Calculations on an In atom (bonded to 5 O; 3.60 Å from the defect) at an O vacancy with one H 2.3 Å away (charge -1; as H on metal; the missing O was bonded to 3 In; the metals nearest to the vacant site are In at 1.3 Å, In at 2.0 Å, In at 2.5 Å, In at 3.7 Å and In at 3.8 Å) in amorphous ternary oxide containing indium and gallium in a mole ratio of 3 to 1 with HSE06 on r²SCAN geometries (remark: such values missed their lab check, which had only other elements; a learned potential made the glass; the structure isn't a minimum in HSE06; it may ionize in a larger cell; metals trap two of the electrons, and in HSE06 such forms are almost never as stable as charge +1) yield a quadrupole coupling C_Q of ¹¹⁵In of -201 MHz.
With r²SCAN with semicore states, we obtain for an O atom (bonded to 2 In and 4 Zn at 2.13 to 2.35 Å) in non-crystalline In–Ga–Zn oxide with [In]:[Ga]:[Zn] = 5:1:6 (defect-free, quenched sample 7) (remark: such values missed their lab check; a learned potential made the glass) a quadrupole coupling C_Q of ¹⁷O of 2.09 MHz.
With HSE06 on r²SCAN+rVV10 geometries, we obtain for polar o-Hf<sub>0.5</sub>Zr<sub>0.5</sub>O<sub>2</sub> co-doped on the cation sublattice with Ge (3.12%) and Ti (3.12%) (stress-free, one quasi-random Hf15Zr15GeTiO64 cell) (remark: not checked against measurements) a calculated band gap (counting any defect levels) of 4.7 eV.
Calculations on the etch step (*N)2Si(OH)2 + H2O(g) + H2O(g) → (*N)Si(OH)3 + *NH + H2O(g) (H2O breaking the Si-N back bond, with a second H2O as the proton's relay; once the site has reacted with 1 H2O) on a-Si<sub>3</sub>N<sub>4</sub> with 4.3 NH<sub>2</sub>/nm² and 4.3 NH/nm² (at the Si that starts bonded to O at 1.65, O at 1.66, N at 1.74 and N at 1.74 Å, whose 1.74 Å bond breaks, 1.16 nm² cell) with HSE06-D3(BJ)//r²SCAN+rVV10 (remark: r2SCAN+rVV10 missed its lab check on barriers; its edge-sharing tetrahedra may be unusually reactive; one patch of a glass that a learned potential made; one site of one small amorphous model; the surface is metastable, as it has a lower form) yield an activation barrier (from the adsorbed state) of 1.49 eV, a transition-state energy (relative to the separated reactants) of 0.35 eV and a reverse barrier (from the adsorbed products) of 0.91 eV.
With HSE06, we obtain for vanadium at the Ba position in rhombohedral barium titanium oxide (remark: this charge state isn't settled) a distance from the V atom to its nearest neighbour, O (charge +3) of 1.77 Å, a displacement of the V atom from the lattice site (charge +3) of 1.17 Å, a distance from the V atom to its nearest neighbour, O (charge +2) of 1.83 Å, a displacement of the V atom from the lattice site (charge +2) of 1.24 Å, a distance from the V atom to its nearest neighbour, O (charge +1) of 1.95 Å and a displacement of the V atom from the lattice site (charge +1) of 1.14 Å.
Calculations on an ordered monolayer of the thiol C11H24OS (R-SH → RS* + H*, R = 11-hydroxyundecyl, H* on a surface anion) on pristine AlN(10-10) (3.24 molecules per nm², 1 per cell) with rev-vdW-DF2 yield a number of gauche bonds in the tails of 0 per cell, a mean number of bonds to the surface of 2 per molecule and a mean bond length from the molecule's S to the surface's Al of 2.49 Å.
Calculations on an ordered monolayer of the carboxylic acid C13H10O2 (R-COOH → RCOO* + H*, R = biphenyl-4-yl, H* on a surface anion) on adsorbate-free monoclinic ZrO<sub>2</sub>(-111) surface with BEEF-vdW on rev-vdW-DF2 geometries (remark: this kind of calculation missed its lab check) yield a packing density with the lowest energy per molecule (out of 2.25 and 4.51) of 2.25 molecules/nm².
Calculations on a Ga atom (bonded to 4 O; 3.57 Å from the defect) at an O vacancy holding one H (charge +1; as H on metal; the missing O was bonded to 2 Ga and 1 Zn; nearest metals Ga at 1.8 Å, Ga at 1.8 Å, Zn at 2.6 Å, Zn at 3.2 Å and Ga at 3.4 Å) in non-crystalline In–Ga–Zn oxide with [In]:[Ga]:[Zn] = 1:3:6 with r²SCAN (remark: not checked against measurements; a learned potential made the glass; without the cell's charged background, about 0.2 eV higher per unit of positive charge; with the core hole its sign may differ) yield an initial-state Ga 1s binding-energy shift (relative to its element's mean in the defect-free film) of -0.47 eV and an initial-state Ga 1s binding-energy shift (relative to the same atom without the defect) of 0.06 eV.
With PBEsol on rescaled r²SCAN geometries, we obtain for Br bound to the Ni vacancy in nickel monosilicide (space group Pnma) (Br next to 5 Ni and 3 Si, one Si atom moved from its own site to a site of Ni, including the vacancy's formation, Br taken from Br2 gas, removed Ni referred to the pure element) (remark: not checked against measurements) a solution energy (without zero-point energy) of 5.21 eV and a solution energy (with zero-point energy from r2SCAN) of 5.23 eV.
Calculations on a freestanding 0.38 nm thick membrane with (101) surface orientation, made of ditungsten nitride (space group I4<sub>1</sub>/amd) (6 atomic layers, both faces W-terminated and cut 0.94 Å above the next N/W layer, 300 K, current along [1-1-1]) with PBEsol + non-self-consistent spin-orbit coupling on rescaled r²SCAN geometries (remark: not checked against measurements) yield a ballistic conductance per width (Fermi level shifted by -0.2 eV) of 4.08 G₀/nm, a ballistic conductance per width (Fermi level shifted by -0.1 eV) of 4.26 G₀/nm, a ballistic conductance per width (Fermi level shifted by +0.1 eV) of 4.94 G₀/nm and a ballistic conductance per width (Fermi level shifted by +0.2 eV) of 5.01 G₀/nm.
With HSE06 on r²SCAN geometries, we obtain for a Ga atom (bonded to 4 O; 3.20 Å from the defect) at an O vacancy holding one H (charge +1; as H on metal; the missing O was bonded to 1 In and 2 Ga; nearest metals Ga at 1.8 Å, Ga at 1.9 Å, In at 2.4 Å, Ga at 3.2 Å and Ga at 3.5 Å) in amorphous In-Ga-Zn oxide (In:Ga:Zn = 1:4:1) (remark: such values missed their lab check; a learned potential made the glass) a quadrupole coupling C_Q of ⁷¹Ga of -14.6 MHz.
Calculations on the band of the wag of SiH2 bonded to two Si (one mode per cell) at the reacting site after the step Si2H6(g) → Si2H5* + H* (at two neighbouring top atoms (bare Si and bare Si)) on (111)-oriented silicon with hydrogen surface termination outside the reaction site (1.2 nm² cell) with rev-vdW-DF2 (remark: not checked against measurements; the product may have lower forms) yield an infrared intensity (per cell, field normal to the surface) of 65 km/mol.